Relaxed structures from a DFT study of N substituting for O at the (110) twin boundary in monoclinic HfO2

They can include metastable forms and reference structures, such as a clean host or a free molecule. Learned potentials proposed many of the starting structures, and made any amorphous part.

A periodic cell (Hf108NO215, charge -1), relaxed in r2SCAN:
324
Lattice="9.7484 7.2311 0 -6.1364 7.2311 0 0 0 32.7046" pbc="T T T"
O -2.251 8.06 0.004
O 3.046 8.056 0.003
O 8.338 8.058 0.008
Hf -3.899 6.662 0.092
Hf 1.398 6.663 0.088
Hf 6.693 6.66 0.095
O 1.198 1.116 0.341
O 0.355 8.349 0.343
O 5.65 8.347 0.346
O -0.1 6.24 1.704
O 5.197 6.235 1.713
O -2.758 6.293 1.748
O 2.537 6.292 1.747
O 7.835 6.284 1.747
O 4.353 13.466 1.714
Hf -0.414 0.77 1.839
Hf -1.255 8.001 1.827
Hf 4.045 7.997 1.827
O 2.364 3.196 1.882
O 1.521 10.415 1.879
O 6.819 10.42 1.882
O -0.247 2.858 2.027
Hf -1.361 4.568 2.046
O -1.092 10.084 2.038
O 4.205 10.078 2.031
Hf 3.092 11.793 2.047
Hf 3.934 4.568 2.052
O 1.194 1.027 3.223
O 0.342 8.255 3.232
O 5.641 8.251 3.233
Hf -3.967 6.506 3.463
Hf 1.328 6.508 3.455
Hf 6.644 6.514 3.473
Hf 1.3 3.04 3.621
O -2.271 7.811 3.647
O 3.023 7.812 3.649
O 8.325 7.811 3.646
Hf 0.461 10.27 3.614
Hf 5.762 10.261 3.618
O -2.542 4.746 3.832
O 2.75 4.75 3.839
O 0.084 4.779 3.781
O 5.38 4.761 3.793
O 1.908 11.964 3.828
O 4.543 11.981 3.783
O -0.102 2.601 5.23
O 2.557 2.614 5.262
O -0.929 9.802 5.294
O 1.714 9.842 5.265
O 4.369 9.79 5.28
O 7.01 9.858 5.273
Hf -1.297 4.335 5.52
Hf 3.995 4.331 5.529
O 6.729 6.849 5.466
O -3.862 6.856 5.451
O 1.423 6.856 5.453
Hf 3.165 11.565 5.522
Hf -2.187 8.129 5.682
Hf 3.104 8.13 5.683
Hf 8.426 8.143 5.731
O -1.227 6.353 5.928
O 4.06 6.351 5.93
O 3.224 13.557 5.867
O 0.409 4.576 6.765
O 5.718 4.583 6.759
O 4.851 11.806 6.765
Hf 1.316 2.752 7.035
Hf 0.507 10.026 7.033
Hf 5.789 10.036 7.031
Hf -4.871 6.635 7.223
Hf 0.454 6.579 7.223
Hf 5.745 6.596 7.226
O -2.237 4.041 7.307
O 3.085 4.036 7.311
O 2.223 11.256 7.307
N 0.051 1.123 7.413
O -0.754 8.351 7.431
O 4.509 8.362 7.427
O -3.378 8.319 7.465
O 1.882 8.306 7.471
O 7.12 8.315 7.479
O -0.924 6.106 8.925
O 4.371 6.114 8.924
O 7.025 6.145 8.866
O -3.574 6.172 8.887
O 1.723 6.156 8.884
O 3.538 13.308 8.95
O 0.529 10.43 9.047
O 5.819 10.446 9.048
O 1.375 3.218 9.054
Hf -2.143 7.87 9.12
Hf 3.152 7.875 9.121
Hf 8.487 7.893 9.058
Hf -2.205 4.442 9.315
Hf 3.096 4.433 9.308
Hf 2.256 11.672 9.318
O -1.287 2.657 9.621
O -2.113 9.877 9.601
O 3.179 9.88 9.6
O 0.391 0.888 10.438
O -0.448 8.115 10.418
O 4.845 8.119 10.413
Hf -4.799 6.339 10.664
Hf 0.502 6.335 10.669
Hf 5.812 6.345 10.658
Hf 0.444 2.897 10.828
Hf -0.395 10.13 10.831
Hf 4.902 10.13 10.832
O -3.103 7.603 10.903
O 2.191 7.601 10.901
O 7.489 7.59 10.897
O -3.406 4.618 11.091
O 1.89 4.621 11.094
O -0.758 4.672 11.067
O 4.542 4.664 11.057
O 1.05 11.842 11.088
O 3.698 11.887 11.078
O 1.703 2.486 12.515
O 0.861 9.715 12.515
O 6.156 9.718 12.513
O -0.927 2.475 12.566
O -1.767 9.701 12.56
O 3.528 9.695 12.562
Hf -2.143 4.2 12.732
Hf 3.153 4.199 12.729
O -4.708 6.656 12.705
O 0.584 6.66 12.702
O 5.877 6.656 12.696
Hf 2.313 11.427 12.733
Hf -3.016 7.959 12.894
Hf 2.281 7.959 12.895
Hf 7.577 7.954 12.873
O -2.031 6.21 13.127
O 3.263 6.209 13.126
O 2.422 13.436 13.129
Hf 0.522 2.666 14.302
O -0.577 4.387 14.304
O 4.72 4.386 14.299
Hf -0.319 9.898 14.304
Hf 4.979 9.895 14.303
O 3.876 11.613 14.304
O -3.191 4.031 14.471
O 2.106 4.031 14.47
Hf -0.43 6.465 14.526
Hf 4.867 6.465 14.521
O 1.263 11.26 14.472
Hf 4.024 13.695 14.524
O -0.739 0.996 14.641
O -4.22 8.173 14.61
O -1.583 8.23 14.642
O 1.075 8.171 14.609
O 3.712 8.228 14.643
O 6.37 8.168 14.601
O -2.036 6.112 16.006
O 3.26 6.111 16.005
O 2.417 13.342 16.006
O -4.725 6.398 16.348
O 0.57 6.398 16.348
O 5.865 6.398 16.344
Hf -3.08 7.798 16.265
Hf 2.217 7.797 16.265
Hf 7.51 7.798 16.257
O 1.016 2.759 16.367
Hf -2.64 4.173 16.421
Hf 2.653 4.173 16.421
O 0.175 9.988 16.367
O 5.473 9.984 16.366
Hf 1.813 11.404 16.421
O -1.592 2.49 16.711
O -2.435 9.722 16.712
O 2.861 9.721 16.712
O -3.783 4.553 18.085
O -1.148 4.616 18.07
O 1.512 4.555 18.086
O 4.147 4.616 18.07
O 0.671 11.785 18.085
O 3.306 11.847 18.07
Hf 0.007 2.852 18.173
O -3.578 7.63 18.233
O 1.717 7.63 18.233
O 7.014 7.629 18.229
Hf -0.835 10.083 18.173
Hf 4.46 10.082 18.172
Hf -5.178 6.284 18.395
Hf 0.117 6.284 18.396
Hf 5.413 6.285 18.392
O -0.115 0.781 18.458
O -0.959 8.012 18.455
O 4.336 8.011 18.455
O -1.604 2.595 19.585
O -2.445 9.826 19.587
O 2.851 9.826 19.586
Hf -2.581 4.347 19.801
Hf 2.715 4.347 19.802
Hf 1.873 11.578 19.801
O 1.013 3.057 20.01
Hf -2.548 7.816 19.967
Hf 2.747 7.816 19.967
Hf 8.041 7.816 19.965
O 0.172 10.287 20.01
O 5.467 10.287 20.01
O -4.001 6.096 20.195
O -1.338 6.079 20.16
O 1.294 6.097 20.196
O 3.957 6.08 20.16
O 6.589 6.097 20.194
O 3.115 13.31 20.159
O -3.818 8.229 21.618
O 1.477 8.23 21.618
O 6.772 8.229 21.618
O -0.327 1.046 21.654
O -1.168 8.277 21.654
O 4.127 8.278 21.654
O -2.67 3.981 21.806
O 2.625 3.981 21.807
O 1.783 11.213 21.806
Hf -5.26 6.512 21.866
Hf 0.036 6.512 21.866
Hf 5.331 6.512 21.865
Hf 0.93 2.723 22.031
Hf 0.089 9.954 22.031
Hf 5.384 9.954 22.031
O -0.017 4.502 22.301
O 5.278 4.502 22.301
O 4.436 11.733 22.301
O -1.685 6.264 23.115
O 3.61 6.264 23.114
O 2.769 13.495 23.114
Hf -2.615 8.05 23.388
Hf 2.681 8.05 23.388
Hf 7.975 8.05 23.388
Hf -1.719 4.257 23.583
Hf 3.576 4.258 23.583
Hf 2.735 11.489 23.583
O -4.336 6.816 23.658
O 0.959 6.816 23.658
O 6.254 6.816 23.658
O -0.506 2.491 23.781
O 2.143 2.536 23.826
O -1.347 9.722 23.781
O 3.948 9.722 23.781
O 1.302 9.768 23.825
O 6.596 9.768 23.825
O -2.992 4.693 25.232
O 2.303 4.693 25.232
O 1.462 11.925 25.232
O -0.343 4.738 25.275
O 4.952 4.738 25.275
O 4.111 11.969 25.275
O -2.65 7.645 25.399
O 2.645 7.645 25.399
O 7.941 7.645 25.4
Hf 0.87 2.972 25.478
Hf 0.029 10.203 25.477
Hf 5.324 10.203 25.477
Hf -4.371 6.41 25.671
Hf 0.924 6.41 25.671
Hf 6.219 6.41 25.671
O 0.836 0.966 25.943
O -0.005 8.197 25.942
O 5.29 8.197 25.942
O -0.832 2.728 26.755
O -1.674 9.959 26.754
O 3.621 9.959 26.754
Hf -1.779 4.506 27.029
Hf 3.515 4.506 27.03
Hf 2.674 11.738 27.029
Hf -1.726 7.949 27.193
Hf 3.57 7.949 27.193
Hf 8.864 7.949 27.195
O 1.821 3.249 27.253
O 0.979 10.48 27.251
O 6.274 10.48 27.252
O -3.167 6.232 27.439
O -0.522 6.183 27.402
O 2.128 6.231 27.439
O 4.773 6.183 27.402
O 7.423 6.232 27.439
O 3.931 13.414 27.403
O 0.49 1.151 28.897
O -2.984 8.366 28.862
O -0.352 8.383 28.895
O 2.311 8.366 28.86
O 4.943 8.383 28.896
O 7.606 8.365 28.864
O -1.861 4.172 29.048
O 3.434 4.172 29.048
O 2.593 11.403 29.047
Hf -4.437 6.645 29.093
Hf 0.857 6.645 29.091
Hf 6.153 6.645 29.094
Hf 1.731 2.883 29.261
Hf 0.89 10.114 29.258
Hf 6.186 10.113 29.26
O 0.755 4.636 29.47
O 6.051 4.635 29.471
O 5.209 11.866 29.471
O -0.732 6.45 30.596
O 4.561 6.448 30.594
O 3.721 13.679 30.597
Hf -1.807 8.178 30.663
Hf 3.489 8.177 30.662
Hf 8.783 8.176 30.669
O -3.407 6.831 30.825
O 1.888 6.832 30.823
O 7.182 6.831 30.827
Hf -0.855 4.379 30.886
Hf 4.439 4.378 30.887
Hf 3.599 11.609 30.886
O 0.298 2.615 30.987
O 2.933 2.677 30.977
O -0.542 9.845 30.986
O 4.754 9.845 30.988
O 2.093 9.906 30.974
O 7.387 9.908 30.977
O 0.743 4.742 32.344
O 6.039 4.74 32.345
O 5.195 11.971 32.348
Hf 1.792 3.059 32.645
Hf 0.952 10.289 32.639
Hf 6.246 10.289 32.643
O -1.87 4.483 32.688
O 3.428 4.483 32.69
O 2.586 11.709 32.688

A periodic cell (Hf108NO215, charge -1), relaxed in r2SCAN:
324
Lattice="9.7484 7.2311 0 -6.1364 7.2311 0 0 0 32.7046" pbc="T T T"
O -2.263 8.07 0.005
O 3.032 8.07 0.006
O 8.328 8.07 0.009
Hf -3.907 6.668 0.085
Hf 1.389 6.667 0.086
Hf 6.685 6.666 0.093
O 1.185 1.121 0.346
O 0.344 8.352 0.345
O 5.639 8.353 0.344
O -0.106 6.232 1.709
O 5.185 6.235 1.71
O -2.765 6.292 1.74
O 2.53 6.289 1.739
O 7.825 6.294 1.749
O 4.347 13.465 1.708
Hf -0.421 0.767 1.831
Hf -1.26 7.998 1.826
Hf 4.035 7.999 1.828
O 2.339 3.203 1.882
O 1.5 10.434 1.881
O 6.794 10.436 1.88
Hf -1.371 4.564 2.049
O -0.276 2.844 2.06
Hf 3.925 4.565 2.051
O -1.115 10.074 2.054
O 4.18 10.08 2.055
Hf 3.08 11.799 2.05
O 1.186 1.022 3.225
O 0.343 8.252 3.223
O 5.639 8.258 3.222
Hf -3.97 6.503 3.456
Hf 1.327 6.503 3.457
Hf 6.618 6.507 3.478
Hf 1.293 3.032 3.624
O 3.02 7.804 3.647
Hf 0.453 10.263 3.62
Hf 5.745 10.266 3.619
O -2.272 7.8 3.651
O 8.32 7.804 3.657
O -2.552 4.748 3.838
O 2.743 4.746 3.838
O 0.077 4.763 3.793
O 5.373 4.758 3.786
O 1.902 11.976 3.84
O 4.531 12 3.79
O -0.094 2.568 5.295
O 2.557 2.61 5.258
O -0.931 9.791 5.285
O 1.717 9.844 5.261
O 4.361 9.807 5.274
O 7.01 9.851 5.264
O -3.881 6.862 5.45
O 1.413 6.86 5.448
Hf -1.294 4.333 5.521
Hf 4.003 4.335 5.524
O 6.706 6.874 5.455
Hf 3.157 11.564 5.52
Hf -2.191 8.128 5.683
Hf 3.11 8.123 5.688
Hf 8.384 8.117 5.694
O -1.242 6.348 5.936
O 4.055 6.343 5.915
O 3.214 13.574 5.94
O 5.735 4.574 6.731
O 0.425 4.586 6.751
O 4.881 11.814 6.752
Hf 1.351 2.798 7.044
Hf 0.517 10.021 7.037
Hf 5.804 10.021 7.035
Hf -4.84 6.588 7.231
Hf 0.455 6.592 7.232
O -2.218 4.033 7.306
O 3.073 4.014 7.298
Hf 5.709 6.569 7.294
O 2.241 11.248 7.304
O 0.077 1.118 7.428
O -0.765 8.356 7.427
O 4.522 8.386 7.402
O -3.411 8.307 7.468
O 1.885 8.29 7.465
O 7.171 8.317 7.486
O -0.933 6.111 8.922
O 1.69 6.144 8.888
N 4.397 6.108 8.939
O 7.077 6.147 8.873
O -3.569 6.156 8.881
O 3.552 13.331 8.925
O 1.364 3.195 9.041
O 0.549 10.42 9.045
O 5.838 10.437 9.045
Hf 3.184 7.827 9.129
Hf -2.142 7.884 9.129
Hf 8.452 7.867 9.126
Hf -2.194 4.436 9.319
Hf 3.133 4.479 9.317
Hf 2.272 11.658 9.321
O -1.269 2.649 9.594
O -2.096 9.887 9.587
O 3.21 9.888 9.587
O 0.389 0.88 10.422
O -0.461 8.109 10.425
O 4.837 8.136 10.485
Hf 5.772 6.319 10.622
Hf -4.792 6.333 10.67
Hf 0.499 6.334 10.67
Hf 0.454 2.9 10.823
Hf -0.39 10.127 10.832
Hf 4.896 10.129 10.83
O -3.11 7.606 10.9
O 2.174 7.607 10.901
O 7.469 7.613 10.886
O -3.401 4.62 11.087
O 1.892 4.618 11.091
O 4.551 4.63 11.123
O -0.758 4.66 11.059
O 1.052 11.835 11.079
O 3.693 11.904 11.072
O 1.701 2.481 12.513
O 0.856 9.716 12.521
O 6.154 9.729 12.524
O -0.93 2.469 12.559
O -1.77 9.683 12.572
O 3.519 9.712 12.569
Hf -2.147 4.192 12.738
Hf 3.15 4.191 12.731
O -4.709 6.65 12.703
O 0.584 6.652 12.706
O 5.873 6.651 12.706
Hf 2.3 11.433 12.734
Hf 7.554 7.949 12.879
Hf -3.015 7.955 12.898
Hf 2.281 7.957 12.889
O -2.029 6.208 13.121
O 3.256 6.204 13.129
O 2.421 13.443 13.119
Hf 0.516 2.663 14.3
O -0.594 4.379 14.313
O 4.697 4.374 14.324
Hf -0.325 9.894 14.306
Hf 4.97 9.9 14.305
O 3.856 11.616 14.32
O -3.208 4.047 14.473
O 2.085 4.036 14.47
Hf -0.432 6.461 14.526
Hf 4.864 6.461 14.513
O 1.243 11.274 14.47
Hf 4.017 13.696 14.525
O -0.747 0.996 14.64
O -4.223 8.171 14.606
O -1.586 8.222 14.649
O 1.072 8.17 14.605
O 3.71 8.227 14.638
O 6.364 8.178 14.606
O -2.041 6.113 16.009
O 3.253 6.114 16.011
O 2.412 13.346 16.006
O -4.732 6.405 16.349
O 0.565 6.402 16.348
O 5.861 6.403 16.344
Hf -3.084 7.799 16.264
Hf 2.213 7.8 16.261
Hf 7.505 7.801 16.257
O 1.019 2.75 16.366
Hf -2.641 4.173 16.418
Hf 2.656 4.173 16.412
O 0.182 9.98 16.369
O 5.473 9.986 16.369
Hf 1.814 11.405 16.414
O -1.591 2.491 16.712
O -2.432 9.721 16.713
O 2.864 9.723 16.709
O -3.781 4.556 18.084
O -1.147 4.617 18.071
O 1.515 4.554 18.081
O 4.15 4.616 18.07
O 0.673 11.786 18.081
O 3.306 11.849 18.069
Hf 0.009 2.853 18.17
O -3.575 7.63 18.234
O 1.719 7.632 18.232
O 7.016 7.631 18.23
Hf -0.833 10.084 18.171
Hf 4.461 10.085 18.172
Hf -5.177 6.285 18.395
Hf 0.119 6.285 18.394
Hf 5.414 6.286 18.388
O -0.113 0.783 18.462
O -0.956 8.013 18.46
O 4.34 8.014 18.459
O -1.602 2.596 19.586
O -2.443 9.827 19.587
O 2.852 9.828 19.586
Hf -2.578 4.349 19.799
Hf 2.718 4.348 19.796
Hf 1.875 11.58 19.797
O 1.015 3.059 20.009
Hf -2.545 7.817 19.965
Hf 2.75 7.817 19.963
Hf 8.044 7.817 19.963
O 0.174 10.29 20.009
O 5.468 10.29 20.01
O -3.998 6.097 20.197
O -1.335 6.08 20.162
O 1.297 6.097 20.195
O 3.959 6.081 20.16
O 6.591 6.097 20.193
O 3.118 13.311 20.161
O -3.815 8.232 21.618
O 1.48 8.231 21.617
O 6.775 8.231 21.617
O -0.324 1.049 21.654
O -1.165 8.28 21.655
O 4.13 8.28 21.654
O -2.666 3.982 21.805
O 2.629 3.982 21.804
O 1.787 11.214 21.805
Hf -5.256 6.514 21.864
Hf 0.039 6.514 21.864
Hf 5.334 6.514 21.862
Hf 0.934 2.725 22.027
Hf 0.093 9.956 22.028
Hf 5.388 9.956 22.028
O -0.012 4.504 22.303
O 5.282 4.504 22.302
O 4.441 11.735 22.303
O -1.681 6.266 23.115
O 3.614 6.266 23.114
O 2.772 13.497 23.115
Hf -2.61 8.053 23.386
Hf 2.685 8.053 23.385
Hf 7.979 8.053 23.385
Hf -1.715 4.26 23.58
Hf 3.58 4.26 23.579
Hf 2.739 11.491 23.579
O -4.332 6.819 23.658
O 0.963 6.819 23.658
O 6.258 6.818 23.657
O -0.502 2.493 23.782
O 2.147 2.538 23.825
O -1.343 9.725 23.782
O 3.952 9.724 23.782
O 1.306 9.77 23.824
O 6.6 9.769 23.825
O -2.987 4.695 25.232
O 2.308 4.696 25.231
O 1.467 11.927 25.231
O -0.338 4.741 25.276
O 4.957 4.741 25.276
O 4.115 11.972 25.276
O -2.644 7.647 25.399
O 2.651 7.647 25.399
O 7.946 7.647 25.399
Hf 0.875 2.974 25.474
Hf 0.033 10.206 25.474
Hf 5.328 10.206 25.474
Hf -4.366 6.413 25.669
Hf 0.93 6.413 25.668
Hf 6.224 6.413 25.669
O 0.841 0.968 25.942
O 0 8.2 25.942
O 5.295 8.2 25.942
O -0.825 2.73 26.757
O -1.666 9.962 26.757
O 3.628 9.962 26.757
Hf -1.773 4.509 27.026
Hf 3.522 4.51 27.026
Hf 2.68 11.741 27.026
O 1.828 3.25 27.249
Hf -1.72 7.951 27.19
Hf 3.575 7.951 27.191
Hf 8.87 7.951 27.191
O 0.987 10.481 27.25
O 6.282 10.48 27.25
O -3.162 6.233 27.438
O -0.516 6.186 27.403
O 2.133 6.234 27.438
O 4.779 6.186 27.403
O 7.428 6.234 27.439
O 3.937 13.417 27.403
O 0.496 1.151 28.897
O -2.977 8.366 28.861
O -0.346 8.382 28.898
O 2.318 8.366 28.862
O 4.949 8.383 28.898
O 7.613 8.365 28.863
O -1.857 4.179 29.047
O 3.438 4.178 29.047
O 2.596 11.41 29.047
Hf -4.43 6.648 29.09
Hf 0.865 6.647 29.09
Hf 6.16 6.648 29.092
Hf 1.737 2.885 29.254
Hf 0.896 10.117 29.254
Hf 6.191 10.117 29.254
O 0.759 4.637 29.468
O 6.055 4.637 29.47
O 5.212 11.868 29.469
O -0.721 6.453 30.608
O 4.572 6.452 30.605
O 3.732 13.684 30.609
Hf -1.801 8.179 30.662
Hf 3.494 8.179 30.663
Hf 8.787 8.179 30.665
O -3.398 6.83 30.823
O 1.897 6.83 30.824
O 7.189 6.831 30.828
Hf -0.848 4.38 30.883
Hf 4.446 4.38 30.883
Hf 3.605 11.612 30.884
O 0.306 2.616 30.985
O 2.941 2.677 30.968
O -0.535 9.847 30.985
O 4.759 9.848 30.985
O 2.099 9.91 30.969
O 7.394 9.909 30.968
O 0.754 4.739 32.344
O 6.047 4.741 32.345
O 5.206 11.972 32.343
Hf 1.801 3.057 32.634
Hf 0.958 10.289 32.634
Hf 6.253 10.288 32.634
O -1.855 4.469 32.691
O 3.44 4.467 32.691
O 2.595 11.704 32.691

A periodic cell (Hf108NO215, charge -1), relaxed in r2SCAN:
324
Lattice="9.7484 7.2311 0 -6.1364 7.2311 0 0 0 32.7046" pbc="T T T"
O -2.26 8.068 0.008
O 3.037 8.071 0.003
O 8.333 8.063 0.002
Hf -3.904 6.664 0.086
Hf 1.39 6.668 0.087
Hf 6.69 6.662 0.086
O 1.191 1.12 0.343
O 5.644 8.346 0.34
O 0.349 8.352 0.344
O -0.102 6.237 1.714
O 5.194 6.235 1.712
O -2.757 6.276 1.73
O 2.535 6.298 1.738
O 7.829 6.289 1.743
O 4.347 13.466 1.703
Hf -0.416 0.769 1.829
Hf -1.265 8 1.841
Hf 4.039 8.002 1.825
O 2.357 3.196 1.883
O 1.514 10.425 1.887
O 6.813 10.414 1.878
O -0.256 2.849 2.034
Hf -1.364 4.562 2.048
Hf 3.93 4.567 2.049
O -1.099 10.084 2.049
O 4.199 10.079 2.037
Hf 3.09 11.796 2.054
O 1.175 1.022 3.229
O 0.338 8.255 3.233
O 5.635 8.252 3.232
Hf -3.958 6.509 3.451
Hf 1.329 6.504 3.455
Hf 6.624 6.503 3.457
Hf 1.301 3.033 3.619
O -2.294 7.818 3.633
O 3.019 7.818 3.644
O 8.309 7.813 3.646
Hf 0.456 10.263 3.624
Hf 5.761 10.266 3.616
O -2.536 4.733 3.828
O 0.087 4.759 3.789
O 2.752 4.771 3.828
O 5.378 4.761 3.795
O 1.908 11.984 3.84
O 4.536 11.984 3.781
O 2.575 2.648 5.231
O -0.076 2.555 5.286
O -0.925 9.805 5.307
O 4.37 9.803 5.291
O 7.015 9.848 5.269
O 1.724 9.855 5.265
O -3.865 6.795 5.427
O 1.425 6.87 5.447
Hf -1.275 4.335 5.532
Hf 3.999 4.334 5.52
O 6.715 6.856 5.454
Hf 3.177 11.585 5.527
Hf -2.215 8.125 5.729
Hf 3.11 8.135 5.679
Hf 8.397 8.132 5.686
O -1.229 6.343 5.931
O 4.063 6.356 5.929
O 3.231 13.595 5.919
O 0.433 4.582 6.743
O 5.718 4.586 6.764
O 4.885 11.814 6.761
Hf 1.39 2.732 7.044
Hf 0.51 10.022 7.028
Hf 5.802 10.036 7.035
Hf -4.813 6.636 7.237
Hf 0.457 6.571 7.218
Hf 5.745 6.592 7.226
O -2.215 4.018 7.315
O 3.072 4.058 7.306
O 2.232 11.271 7.305
O 0.02 1.133 7.437
O -0.731 8.348 7.434
O 4.529 8.36 7.43
N -3.435 8.298 7.462
O 1.899 8.315 7.466
O 7.162 8.301 7.473
O -3.587 6.096 8.911
O -0.928 6.102 8.917
O 4.367 6.111 8.925
O 1.72 6.165 8.887
O 7.011 6.152 8.886
O 3.522 13.347 8.933
O 1.356 3.233 9.048
O 0.536 10.438 9.043
Hf -2.177 7.876 9.075
Hf 3.151 7.875 9.12
Hf 8.44 7.876 9.121
O 5.83 10.421 9.053
Hf -2.201 4.444 9.322
Hf 3.091 4.438 9.314
Hf 2.257 11.673 9.315
O -1.283 2.644 9.616
O -2.117 9.888 9.607
O 3.183 9.882 9.596
O 0.386 0.889 10.419
O -0.437 8.122 10.419
O 4.844 8.114 10.42
Hf -4.799 6.337 10.664
Hf 0.49 6.347 10.66
Hf 5.792 6.333 10.671
Hf 0.444 2.901 10.827
Hf -0.399 10.119 10.823
Hf 4.902 10.127 10.833
O -3.116 7.602 10.893
O 2.194 7.6 10.901
O 7.481 7.595 10.906
O -3.412 4.602 11.105
O 1.886 4.619 11.095
O -0.763 4.668 11.064
O 4.535 4.668 11.065
O 1.047 11.845 11.088
O 3.693 11.89 11.062
O 1.699 2.485 12.514
O 0.859 9.717 12.517
O 6.153 9.705 12.521
O -0.929 2.47 12.565
O -1.77 9.702 12.561
O 3.524 9.699 12.561
Hf -2.146 4.197 12.736
Hf 3.148 4.199 12.729
O -4.712 6.653 12.703
O 0.582 6.66 12.701
O 5.877 6.654 12.705
Hf 2.306 11.428 12.732
Hf -3.018 7.957 12.88
Hf 2.277 7.958 12.893
Hf 7.572 7.959 12.896
O -2.033 6.208 13.124
O 3.261 6.209 13.128
O 2.42 13.438 13.125
Hf 0.522 2.665 14.302
O -0.581 4.385 14.306
O 4.712 4.384 14.306
Hf -0.322 9.897 14.302
Hf 4.973 9.895 14.306
O 3.871 11.614 14.302
O -3.197 4.032 14.472
O 2.099 4.032 14.47
Hf -0.432 6.465 14.523
Hf 4.862 6.462 14.527
O 1.257 11.264 14.472
Hf 4.022 13.694 14.523
O -0.744 0.996 14.642
O -4.222 8.171 14.604
O -1.585 8.229 14.64
O 1.072 8.171 14.609
O 3.709 8.228 14.643
O 6.367 8.168 14.612
O -2.04 6.112 16.004
O 3.255 6.112 16.007
O 2.415 13.342 16.006
O -4.728 6.398 16.346
O 0.566 6.4 16.348
O 5.862 6.396 16.35
Hf -3.083 7.798 16.26
Hf 2.212 7.797 16.265
Hf 7.509 7.796 16.267
O 1.016 2.754 16.367
Hf -2.643 4.173 16.421
Hf 2.652 4.172 16.42
O 0.173 9.988 16.367
O 5.468 9.988 16.368
Hf 1.809 11.404 16.421
O -1.595 2.49 16.712
O -2.436 9.721 16.712
O 2.858 9.722 16.712
O -3.785 4.554 18.086
O -1.15 4.616 18.069
O 1.51 4.554 18.085
O 4.144 4.616 18.07
O 0.669 11.785 18.087
O 3.303 11.847 18.07
Hf 0.005 2.852 18.172
O -3.578 7.629 18.231
O 1.716 7.63 18.233
O 7.01 7.63 18.234
Hf -0.837 10.083 18.174
Hf 4.458 10.083 18.174
Hf -5.179 6.284 18.395
Hf 0.116 6.284 18.395
Hf 5.41 6.283 18.397
O -0.119 0.781 18.454
O -0.959 8.012 18.458
O 4.335 8.012 18.456
O -1.605 2.595 19.586
O -2.447 9.826 19.586
O 2.849 9.826 19.586
Hf -2.582 4.347 19.802
Hf 2.713 4.347 19.801
Hf 1.872 11.578 19.802
O 1.012 3.056 20.01
Hf -2.549 7.815 19.966
Hf 2.746 7.815 19.967
Hf 8.041 7.816 19.967
O 0.17 10.288 20.011
O 5.465 10.288 20.01
O -4.002 6.097 20.195
O -1.338 6.079 20.16
O 1.293 6.096 20.196
O 3.957 6.079 20.16
O 6.589 6.096 20.197
O 3.116 13.311 20.16
O -3.818 8.23 21.618
O 1.477 8.23 21.618
O 6.772 8.23 21.618
O -0.326 1.047 21.653
O -1.168 8.278 21.653
O 4.127 8.278 21.654
O -2.67 3.982 21.806
O 2.625 3.982 21.806
O 1.784 11.213 21.807
Hf -5.259 6.512 21.866
Hf 0.036 6.512 21.866
Hf 5.331 6.512 21.867
Hf 0.931 2.723 22.031
Hf 0.089 9.954 22.031
Hf 5.384 9.954 22.031
O -0.016 4.502 22.301
O 5.278 4.502 22.301
O 4.437 11.734 22.301
O -1.684 6.264 23.114
O 3.61 6.264 23.114
O 2.769 13.495 23.114
Hf -2.613 8.051 23.388
Hf 2.681 8.051 23.388
Hf 7.976 8.051 23.388
Hf -1.717 4.258 23.582
Hf 3.577 4.258 23.582
Hf 2.736 11.489 23.582
O -4.335 6.817 23.658
O 0.96 6.817 23.658
O 6.255 6.817 23.658
O -0.504 2.492 23.781
O 2.144 2.537 23.825
O -1.346 9.723 23.781
O 3.949 9.723 23.78
O 1.303 9.768 23.825
O 6.598 9.768 23.825
O -2.989 4.694 25.231
O 2.305 4.694 25.232
O 1.464 11.925 25.231
O -0.341 4.739 25.274
O 4.954 4.739 25.274
O 4.113 11.97 25.274
O -2.647 7.645 25.399
O 2.648 7.645 25.399
O 7.943 7.645 25.399
Hf 0.873 2.973 25.477
Hf 0.031 10.204 25.477
Hf 5.326 10.204 25.476
Hf -4.368 6.411 25.671
Hf 0.926 6.411 25.671
Hf 6.221 6.411 25.671
O 0.839 0.967 25.941
O -0.003 8.198 25.942
O 5.292 8.198 25.941
O -0.828 2.729 26.755
O -1.67 9.96 26.755
O 3.625 9.96 26.755
Hf -1.776 4.508 27.028
Hf 3.519 4.508 27.028
Hf 2.677 11.739 27.029
Hf -1.722 7.95 27.194
Hf 3.573 7.949 27.192
Hf 8.868 7.949 27.192
O 6.279 10.48 27.249
O 1.825 3.249 27.251
O 0.983 10.48 27.25
O -3.164 6.233 27.438
O -0.519 6.184 27.402
O 2.131 6.232 27.438
O 4.776 6.184 27.401
O 7.426 6.232 27.438
O 3.935 13.415 27.401
O 0.494 1.15 28.895
O -2.979 8.366 28.863
O -0.348 8.382 28.896
O 2.316 8.366 28.861
O 4.947 8.381 28.894
O 7.61 8.364 28.86
O -1.859 4.176 29.046
O 3.437 4.176 29.047
O 2.595 11.407 29.047
Hf -4.432 6.646 29.093
Hf 0.863 6.647 29.093
Hf 6.158 6.646 29.092
Hf 1.736 2.884 29.258
Hf 0.894 10.115 29.258
Hf 6.189 10.115 29.256
O 0.759 4.636 29.468
O 6.052 4.636 29.468
O 5.211 11.867 29.467
O -0.724 6.451 30.605
O 4.571 6.451 30.603
O 3.731 13.682 30.604
Hf -1.802 8.178 30.669
Hf 3.492 8.178 30.663
Hf 8.787 8.178 30.663
O -3.399 6.828 30.823
O 1.895 6.83 30.823
O 7.191 6.826 30.822
Hf -0.849 4.378 30.884
Hf 4.445 4.378 30.886
Hf 3.604 11.609 30.886
O 0.305 2.615 30.984
O 2.939 2.678 30.972
O -0.536 9.847 30.985
O 4.758 9.846 30.983
O 2.097 9.909 30.971
O 7.392 9.904 30.968
O 0.751 4.741 32.344
O 6.046 4.738 32.345
O 5.206 11.969 32.34
Hf 1.798 3.058 32.641
Hf 0.959 10.287 32.641
Hf 6.253 10.286 32.637
O -1.857 4.464 32.686
O 3.436 4.475 32.69
O 2.595 11.702 32.692
